Relaxed structures from a DFT study of Cu(P(CH3)3) adsorbed on Al/Cu-terminated η2-CuAl(001) (axes b < c < a)

They can include metastable forms and reference structures, such as a clean host or a free molecule. Learned potentials proposed many of the starting structures, and made any amorphous part.

A slab (Al60C3Cu56H9P), relaxed in rev-vdW-DF2 with the first 80 atoms held:
129
Lattice="11.861 0 0 -5.7262 10.3872 0 0 0 30" pbc="T T F"
Al 3.222 1.439 6
Cu 5.719 1.651 6.026
Al -0.295 3.516 6
Cu 2.202 3.728 6.026
Al 8.048 5.594 6
Cu -1.315 5.806 6.026
Al 4.531 7.671 6
Cu 7.028 7.883 6.026
Al 1.013 9.749 6
Cu 3.511 9.961 6.026
Al 8.217 1.863 6.053
Al 4.699 3.94 6.053
Al 1.182 6.018 6.053
Al -2.335 8.095 6.053
Al 6.008 10.173 6.053
Cu 1.074 1.818 7.314
Cu 9.417 3.895 7.314
Cu 5.9 5.973 7.314
Cu 2.382 8.05 7.314
Cu -1.135 10.128 7.314
Cu 10.333 1.429 7.399
Cu 6.815 3.507 7.399
Cu 3.298 5.584 7.399
Cu -0.219 7.662 7.399
Cu -3.737 9.739 7.399
Al 5.745 1.694 8.638
Al 2.228 3.772 8.638
Al -1.29 5.849 8.638
Al 7.054 7.926 8.638
Al 3.536 10.004 8.638
Al 2.954 0.985 8.86
Al -0.563 3.063 8.86
Al 7.78 5.14 8.86
Al 4.263 7.217 8.86
Al 0.745 9.295 8.86
Al 0.163 0.276 9.083
Al 8.507 2.353 9.083
Al 4.989 4.431 9.083
Al 1.472 6.508 9.083
Al -2.046 8.586 9.083
Cu 7.436 0.541 10.321
Cu 3.919 2.618 10.321
Cu 0.401 4.696 10.321
Cu -3.116 6.773 10.321
Cu 5.227 8.851 10.321
Cu 4.834 0.152 10.406
Cu 1.317 2.229 10.406
Cu -2.201 4.307 10.406
Cu 6.143 6.384 10.406
Cu 2.625 8.462 10.406
Al 9.552 0.107 11.668
Cu 0.189 0.319 11.694
Al 2.686 0.531 11.72
Al 6.035 2.185 11.668
Cu 8.532 2.397 11.694
Al -0.832 2.608 11.72
Al 2.517 4.262 11.668
Cu 5.015 4.474 11.694
Al 7.512 4.686 11.72
Al -1 6.34 11.668
Cu 1.497 6.551 11.694
Al 3.995 6.763 11.72
Al -4.518 8.417 11.668
Cu -2.02 8.629 11.694
Al 0.477 8.841 11.72
Cu 7.404 0.486 12.982
Cu 3.886 2.564 12.982
Cu 0.369 4.641 12.982
Cu -3.148 6.718 12.982
Cu 5.195 8.796 12.982
Cu 4.802 0.097 13.067
Cu 1.284 2.175 13.067
Cu -2.233 4.252 13.067
Cu 6.111 6.33 13.067
Cu 2.593 8.407 13.067
Al 0.214 0.362 14.305
Al 8.557 2.44 14.305
Al 5.04 4.517 14.305
Al 1.523 6.595 14.305
Al -1.995 8.672 14.305
Al 5.784 1.758 14.537
Al 7.091 7.991 14.537
Al 3.578 10.075 14.537
Al 2.265 3.783 14.583
Al -1.298 5.888 14.583
Al 2.999 1.011 14.744
Al 7.781 5.192 14.744
Al -0.537 3.107 14.768
Al 4.282 7.28 14.765
Al 0.791 9.342 14.765
Cu 0.631 5.085 16.009
Cu 10.258 1.302 16.091
Cu 6.736 3.37 16.072
Cu 3.205 5.459 16.076
Cu -0.284 7.519 16.077
Cu -3.819 9.603 16.072
Cu 7.704 0.988 16.179
Cu 4.181 3.072 16.188
Cu -2.846 7.222 16.187
Cu 5.489 9.302 16.179
Al 0.612 1.033 17.107
Al 8.952 3.112 17.107
Al 5.419 5.163 17.113
Al -1.612 9.316 17.112
Cu 3.058 1.149 17.248
Cu 7.872 5.311 17.248
Al 1.872 7.186 17.244
Al 5.528 1.321 17.317
Cu -0.457 3.244 17.316
Cu 4.359 7.384 17.267
Al 6.831 7.556 17.317
Cu 0.844 9.459 17.266
Al 3.3 9.604 17.303
Al 2.069 3.418 17.489
Al -1.525 5.54 17.488
Cu 0.723 5.244 18.441
H 3.422 6.863 20.275
H 0.889 8.408 20.255
P 1.158 6.001 20.453
H 3.406 5.165 20.806
H -0.621 7.618 20.765
C 2.919 6.142 20.937
C 0.468 7.634 20.915
H 0.898 3.885 21.614
H -0.62 4.814 21.601
C 0.468 4.888 21.738
H 3.019 6.469 21.983
H 0.695 7.878 21.964
H 0.689 5.264 22.749

A slab (Al60C3Cu56H9P), relaxed in rev-vdW-DF2 with the first 80 atoms held:
129
Lattice="11.861 0 0 -5.7262 10.3872 0 0 0 30" pbc="T T F"
Al 3.222 1.439 6
Cu 5.719 1.651 6.026
Al -0.295 3.516 6
Cu 2.202 3.728 6.026
Al 8.048 5.594 6
Cu -1.315 5.806 6.026
Al 4.531 7.671 6
Cu 7.028 7.883 6.026
Al 1.013 9.749 6
Cu 3.511 9.961 6.026
Al 8.217 1.863 6.053
Al 4.699 3.94 6.053
Al 1.182 6.018 6.053
Al -2.335 8.095 6.053
Al 6.008 10.173 6.053
Cu 1.074 1.818 7.314
Cu 9.417 3.895 7.314
Cu 5.9 5.973 7.314
Cu 2.382 8.05 7.314
Cu -1.135 10.128 7.314
Cu 10.333 1.429 7.399
Cu 6.815 3.507 7.399
Cu 3.298 5.584 7.399
Cu -0.219 7.662 7.399
Cu -3.737 9.739 7.399
Al 5.745 1.694 8.638
Al 2.228 3.772 8.638
Al -1.29 5.849 8.638
Al 7.054 7.926 8.638
Al 3.536 10.004 8.638
Al 2.954 0.985 8.86
Al -0.563 3.063 8.86
Al 7.78 5.14 8.86
Al 4.263 7.217 8.86
Al 0.745 9.295 8.86
Al 0.163 0.276 9.083
Al 8.507 2.353 9.083
Al 4.989 4.431 9.083
Al 1.472 6.508 9.083
Al -2.046 8.586 9.083
Cu 7.436 0.541 10.321
Cu 3.919 2.618 10.321
Cu 0.401 4.696 10.321
Cu -3.116 6.773 10.321
Cu 5.227 8.851 10.321
Cu 4.834 0.152 10.406
Cu 1.317 2.229 10.406
Cu -2.201 4.307 10.406
Cu 6.143 6.384 10.406
Cu 2.625 8.462 10.406
Al 9.552 0.107 11.668
Cu 0.189 0.319 11.694
Al 2.686 0.531 11.72
Al 6.035 2.185 11.668
Cu 8.532 2.397 11.694
Al -0.832 2.608 11.72
Al 2.517 4.262 11.668
Cu 5.015 4.474 11.694
Al 7.512 4.686 11.72
Al -1 6.34 11.668
Cu 1.497 6.551 11.694
Al 3.995 6.763 11.72
Al -4.518 8.417 11.668
Cu -2.02 8.629 11.694
Al 0.477 8.841 11.72
Cu 7.404 0.486 12.982
Cu 3.886 2.564 12.982
Cu 0.369 4.641 12.982
Cu -3.148 6.718 12.982
Cu 5.195 8.796 12.982
Cu 4.802 0.097 13.067
Cu 1.284 2.175 13.067
Cu -2.233 4.252 13.067
Cu 6.111 6.33 13.067
Cu 2.593 8.407 13.067
Al 0.214 0.362 14.305
Al 8.557 2.44 14.305
Al 5.04 4.517 14.305
Al 1.523 6.595 14.305
Al -1.995 8.672 14.305
Al 2.265 3.836 14.537
Al -1.248 5.92 14.537
Al 7.092 7.99 14.537
Al 5.737 1.732 14.584
Al 3.574 10.016 14.583
Al 2.955 1.037 14.744
Al 4.307 7.244 14.744
Al -0.544 3.125 14.764
Al 7.826 5.188 14.765
Al 0.772 9.339 14.768
Cu 7.666 0.931 16.009
Cu 10.239 1.304 16.077
Cu 6.751 3.365 16.076
Cu 3.217 5.448 16.072
Cu -0.294 7.535 16.09
Cu -3.816 9.602 16.073
Cu 4.19 3.067 16.189
Cu 0.663 5.147 16.179
Cu -2.847 7.22 16.179
Cu 5.49 9.304 16.188
Al 0.594 1.009 17.112
Al 5.423 5.161 17.113
Al 1.921 7.265 17.107
Al -1.598 9.345 17.107
Cu 3.048 1.156 17.248
Al 8.907 3.032 17.243
Cu 4.368 7.381 17.248
Cu -0.467 3.229 17.266
Al 2.006 3.402 17.317
Cu 7.879 5.305 17.267
Al -1.526 5.449 17.304
Al 6.837 7.553 17.318
Cu 0.853 9.477 17.316
Al 5.513 1.386 17.491
Al 3.379 9.649 17.487
Cu 7.764 1.088 18.441
H -1.382 2.732 20.246
H 7.918 4.232 20.279
P 8.232 1.829 20.452
H 10.5 1.026 20.751
H 6.434 3.413 20.818
C 9.999 1.993 20.905
C 7.525 3.446 20.942
H 6.496 0.601 21.622
H 2.304 10.086 21.597
C 7.584 0.693 21.739
H 10.112 2.305 21.955
H 7.772 3.688 21.988
H 7.818 1.063 22.749

A slab (Al60C3Cu56H9P), relaxed in rev-vdW-DF2 with the first 80 atoms held:
129
Lattice="11.861 0 0 -5.7262 10.3872 0 0 0 30" pbc="T T F"
Al 3.222 1.439 6
Cu 5.719 1.651 6.026
Al -0.295 3.516 6
Cu 2.202 3.728 6.026
Al 8.048 5.594 6
Cu -1.315 5.806 6.026
Al 4.531 7.671 6
Cu 7.028 7.883 6.026
Al 1.013 9.749 6
Cu 3.511 9.961 6.026
Al 8.217 1.863 6.053
Al 4.699 3.94 6.053
Al 1.182 6.018 6.053
Al -2.335 8.095 6.053
Al 6.008 10.173 6.053
Cu 1.074 1.818 7.314
Cu 9.417 3.895 7.314
Cu 5.9 5.973 7.314
Cu 2.382 8.05 7.314
Cu -1.135 10.128 7.314
Cu 10.333 1.429 7.399
Cu 6.815 3.507 7.399
Cu 3.298 5.584 7.399
Cu -0.219 7.662 7.399
Cu -3.737 9.739 7.399
Al 5.745 1.694 8.638
Al 2.228 3.772 8.638
Al -1.29 5.849 8.638
Al 7.054 7.926 8.638
Al 3.536 10.004 8.638
Al 2.954 0.985 8.86
Al -0.563 3.063 8.86
Al 7.78 5.14 8.86
Al 4.263 7.217 8.86
Al 0.745 9.295 8.86
Al 0.163 0.276 9.083
Al 8.507 2.353 9.083
Al 4.989 4.431 9.083
Al 1.472 6.508 9.083
Al -2.046 8.586 9.083
Cu 7.436 0.541 10.321
Cu 3.919 2.618 10.321
Cu 0.401 4.696 10.321
Cu -3.116 6.773 10.321
Cu 5.227 8.851 10.321
Cu 4.834 0.152 10.406
Cu 1.317 2.229 10.406
Cu -2.201 4.307 10.406
Cu 6.143 6.384 10.406
Cu 2.625 8.462 10.406
Al 9.552 0.107 11.668
Cu 0.189 0.319 11.694
Al 2.686 0.531 11.72
Al 6.035 2.185 11.668
Cu 8.532 2.397 11.694
Al -0.832 2.608 11.72
Al 2.517 4.262 11.668
Cu 5.015 4.474 11.694
Al 7.512 4.686 11.72
Al -1 6.34 11.668
Cu 1.497 6.551 11.694
Al 3.995 6.763 11.72
Al -4.518 8.417 11.668
Cu -2.02 8.629 11.694
Al 0.477 8.841 11.72
Cu 7.404 0.486 12.982
Cu 3.886 2.564 12.982
Cu 0.369 4.641 12.982
Cu -3.148 6.718 12.982
Cu 5.195 8.796 12.982
Cu 4.802 0.097 13.067
Cu 1.284 2.175 13.067
Cu -2.233 4.252 13.067
Cu 6.111 6.33 13.067
Cu 2.593 8.407 13.067
Al 0.214 0.362 14.305
Al 8.557 2.44 14.305
Al 5.04 4.517 14.305
Al 1.523 6.595 14.305
Al -1.995 8.672 14.305
Al 5.782 1.759 14.537
Al 2.27 3.843 14.537
Al -1.252 5.913 14.537
Al 7.09 7.938 14.584
Al 3.529 10.043 14.582
Al 7.825 5.166 14.744
Al 0.747 9.347 14.744
Al 2.974 1.048 14.765
Al -0.518 3.11 14.765
Al 4.288 7.262 14.768
Cu 5.458 9.24 16.01
Cu 10.268 1.287 16.077
Cu 6.733 3.371 16.073
Cu 3.223 5.457 16.091
Cu -0.299 7.524 16.072
Cu -3.83 9.614 16.075
Cu 7.706 0.99 16.187
Cu 4.18 3.07 16.179
Cu 0.67 5.143 16.179
Cu -2.854 7.228 16.188
Al 8.94 3.084 17.112
Al 5.438 5.189 17.107
Al 1.917 7.266 17.108
Al -1.616 9.318 17.114
Al 0.564 0.954 17.243
Cu 7.884 5.305 17.248
Cu 0.837 9.466 17.248
Cu 3.05 1.152 17.266
Al 5.523 1.324 17.318
Cu -0.464 3.227 17.267
Al 1.991 3.372 17.303
Al -1.507 5.476 17.317
Cu 4.37 7.4 17.316
Al 6.896 7.575 17.492
Al 3.301 9.694 17.485
Cu 5.548 9.402 18.442
H -0.527 2.188 20.236
H 2.057 0.732 20.283
P 5.957 10.18 20.452
H 9.851 1.352 20.752
H -3.63 9.422 20.814
C 10.939 1.405 20.901
C -4.151 10.381 20.943
H 5.764 8.065 21.625
H 4.214 8.94 21.598
C 5.298 9.053 21.74
H -0.704 1.665 21.948
H 1.659 0.324 21.989
H 5.5 9.443 22.75

A slab (Al60C3Cu56H9P), relaxed in rev-vdW-DF2 with the first 80 atoms held:
129
Lattice="11.861 0 0 -5.7262 10.3872 0 0 0 30" pbc="T T F"
Al 3.222 1.439 6
Cu 5.719 1.651 6.026
Al -0.295 3.516 6
Cu 2.202 3.728 6.026
Al 8.048 5.594 6
Cu -1.315 5.806 6.026
Al 4.531 7.671 6
Cu 7.028 7.883 6.026
Al 1.013 9.749 6
Cu 3.511 9.961 6.026
Al 8.217 1.863 6.053
Al 4.699 3.94 6.053
Al 1.182 6.018 6.053
Al -2.335 8.095 6.053
Al 6.008 10.173 6.053
Cu 1.074 1.818 7.314
Cu 9.417 3.895 7.314
Cu 5.9 5.973 7.314
Cu 2.382 8.05 7.314
Cu -1.135 10.128 7.314
Cu 10.333 1.429 7.399
Cu 6.815 3.507 7.399
Cu 3.298 5.584 7.399
Cu -0.219 7.662 7.399
Cu -3.737 9.739 7.399
Al 5.745 1.694 8.638
Al 2.228 3.772 8.638
Al -1.29 5.849 8.638
Al 7.054 7.926 8.638
Al 3.536 10.004 8.638
Al 2.954 0.985 8.86
Al -0.563 3.063 8.86
Al 7.78 5.14 8.86
Al 4.263 7.217 8.86
Al 0.745 9.295 8.86
Al 0.163 0.276 9.083
Al 8.507 2.353 9.083
Al 4.989 4.431 9.083
Al 1.472 6.508 9.083
Al -2.046 8.586 9.083
Cu 7.436 0.541 10.321
Cu 3.919 2.618 10.321
Cu 0.401 4.696 10.321
Cu -3.116 6.773 10.321
Cu 5.227 8.851 10.321
Cu 4.834 0.152 10.406
Cu 1.317 2.229 10.406
Cu -2.201 4.307 10.406
Cu 6.143 6.384 10.406
Cu 2.625 8.462 10.406
Al 9.552 0.107 11.668
Cu 0.189 0.319 11.694
Al 2.686 0.531 11.72
Al 6.035 2.185 11.668
Cu 8.532 2.397 11.694
Al -0.832 2.608 11.72
Al 2.517 4.262 11.668
Cu 5.015 4.474 11.694
Al 7.512 4.686 11.72
Al -1 6.34 11.668
Cu 1.497 6.551 11.694
Al 3.995 6.763 11.72
Al -4.518 8.417 11.668
Cu -2.02 8.629 11.694
Al 0.477 8.841 11.72
Cu 7.404 0.486 12.982
Cu 3.886 2.564 12.982
Cu 0.369 4.641 12.982
Cu -3.148 6.718 12.982
Cu 5.195 8.796 12.982
Cu 4.802 0.097 13.067
Cu 1.284 2.175 13.067
Cu -2.233 4.252 13.067
Cu 6.111 6.33 13.067
Cu 2.593 8.407 13.067
Al 0.214 0.362 14.305
Al 8.557 2.44 14.305
Al 5.04 4.517 14.305
Al 1.523 6.595 14.305
Al -1.995 8.672 14.305
Al 5.783 1.758 14.537
Al 7.09 7.991 14.537
Al 3.578 10.075 14.537
Al 2.264 3.782 14.585
Al -1.297 5.888 14.582
Al 2.999 1.011 14.744
Al 7.782 5.192 14.744
Al -0.538 3.107 14.768
Al 4.282 7.28 14.764
Al 0.791 9.342 14.765
Cu 0.632 5.085 16.01
Cu 10.258 1.303 16.091
Cu 6.735 3.37 16.072
Cu 3.205 5.459 16.075
Cu -0.284 7.519 16.078
Cu -3.819 9.604 16.073
Cu 7.704 0.988 16.179
Cu 4.18 3.073 16.189
Cu -2.846 7.222 16.187
Cu 5.489 9.302 16.179
Al 0.612 1.035 17.107
Al 8.952 3.111 17.108
Al 5.418 5.163 17.114
Al -1.612 9.317 17.111
Cu 3.058 1.15 17.248
Cu 7.872 5.311 17.248
Al 1.873 7.186 17.243
Al 5.528 1.321 17.317
Cu -0.457 3.245 17.316
Cu 4.359 7.384 17.266
Al 6.831 7.557 17.318
Cu 0.844 9.459 17.267
Al 3.3 9.604 17.303
Al 2.07 3.421 17.493
Al -1.526 5.538 17.484
Cu 0.721 5.247 18.442
H 0.749 8.424 20.228
H 3.345 6.99 20.288
P 1.118 6.033 20.451
H -0.729 7.576 20.74
H 3.398 5.295 20.824
C 2.868 6.251 20.948
C 0.358 7.64 20.893
H 0.939 3.918 21.628
H -0.617 4.78 21.595
C 0.465 4.902 21.74
H 0.569 7.904 21.941
H 2.945 6.585 21.994
H 0.661 5.296 22.749

A slab (Al60C3Cu56H9P), relaxed in rev-vdW-DF2 with the first 80 atoms held:
129
Lattice="11.861 0 0 -5.7262 10.3872 0 0 0 30" pbc="T T F"
Al 3.222 1.439 6
Cu 5.719 1.651 6.026
Al -0.295 3.516 6
Cu 2.202 3.728 6.026
Al 8.048 5.594 6
Cu -1.315 5.806 6.026
Al 4.531 7.671 6
Cu 7.028 7.883 6.026
Al 1.013 9.749 6
Cu 3.511 9.961 6.026
Al 8.217 1.863 6.053
Al 4.699 3.94 6.053
Al 1.182 6.018 6.053
Al -2.335 8.095 6.053
Al 6.008 10.173 6.053
Cu 1.074 1.818 7.314
Cu 9.417 3.895 7.314
Cu 5.9 5.973 7.314
Cu 2.382 8.05 7.314
Cu -1.135 10.128 7.314
Cu 10.333 1.429 7.399
Cu 6.815 3.507 7.399
Cu 3.298 5.584 7.399
Cu -0.219 7.662 7.399
Cu -3.737 9.739 7.399
Al 5.745 1.694 8.638
Al 2.228 3.772 8.638
Al -1.29 5.849 8.638
Al 7.054 7.926 8.638
Al 3.536 10.004 8.638
Al 2.954 0.985 8.86
Al -0.563 3.063 8.86
Al 7.78 5.14 8.86
Al 4.263 7.217 8.86
Al 0.745 9.295 8.86
Al 0.163 0.276 9.083
Al 8.507 2.353 9.083
Al 4.989 4.431 9.083
Al 1.472 6.508 9.083
Al -2.046 8.586 9.083
Cu 7.436 0.541 10.321
Cu 3.919 2.618 10.321
Cu 0.401 4.696 10.321
Cu -3.116 6.773 10.321
Cu 5.227 8.851 10.321
Cu 4.834 0.152 10.406
Cu 1.317 2.229 10.406
Cu -2.201 4.307 10.406
Cu 6.143 6.384 10.406
Cu 2.625 8.462 10.406
Al 9.552 0.107 11.668
Cu 0.189 0.319 11.694
Al 2.686 0.531 11.72
Al 6.035 2.185 11.668
Cu 8.532 2.397 11.694
Al -0.832 2.608 11.72
Al 2.517 4.262 11.668
Cu 5.015 4.474 11.694
Al 7.512 4.686 11.72
Al -1 6.34 11.668
Cu 1.497 6.551 11.694
Al 3.995 6.763 11.72
Al -4.518 8.417 11.668
Cu -2.02 8.629 11.694
Al 0.477 8.841 11.72
Cu 7.404 0.486 12.982
Cu 3.886 2.564 12.982
Cu 0.369 4.641 12.982
Cu -3.148 6.718 12.982
Cu 5.195 8.796 12.982
Cu 4.802 0.097 13.067
Cu 1.284 2.175 13.067
Cu -2.233 4.252 13.067
Cu 6.111 6.33 13.067
Cu 2.593 8.407 13.067
Al 0.214 0.362 14.305
Al 8.557 2.44 14.305
Al 5.04 4.517 14.305
Al 1.523 6.595 14.305
Al -1.995 8.672 14.305
Al 2.276 3.841 14.53
Al -1.238 5.915 14.519
Al 7.087 8.004 14.519
Al 3.573 10.08 14.53
Al 5.757 1.715 14.577
Al 2.973 1.042 14.761
Al -0.534 3.117 14.756
Al 7.828 5.221 14.773
Al 4.296 7.269 14.756
Al 0.786 9.339 14.761
Cu 6.753 3.401 15.947
Cu 10.238 1.305 16.067
Cu 3.236 5.44 16.067
Cu -0.305 7.516 16.069
Cu -3.823 9.594 16.069
Cu 7.679 1.004 16.224
Cu 4.207 3.054 16.222
Cu 0.669 5.13 16.166
Cu -2.868 7.193 16.186
Cu 5.479 9.294 16.166
Al 0.577 0.994 17.117
Al 1.901 7.217 17.117
Al -1.619 9.309 17.116
Cu 3.03 1.134 17.256
Al 8.929 3.017 17.286
Cu -0.467 3.222 17.261
Al 2.005 3.394 17.323
Al 5.368 5.119 17.287
Cu 7.87 5.292 17.33
Al -1.514 5.449 17.303
Cu 4.357 7.377 17.262
Al 6.812 7.536 17.303
Cu 0.839 9.433 17.256
Al 3.313 9.626 17.322
Al 5.511 1.3 17.442
Cu 6.686 3.282 18.36
P 6.495 2.95 20.515
H 6.696 0.535 20.659
H 4.211 2.144 20.666
H 8.264 1.336 20.903
H 4.303 3.899 20.936
C 7.195 1.381 21.153
C 4.783 2.938 21.168
H 8.393 4.239 21.302
H 6.901 5.206 21.306
C 7.322 4.22 21.548
H 7.068 1.303 22.244
H 4.772 2.774 22.256
H 7.191 4.014 22.621
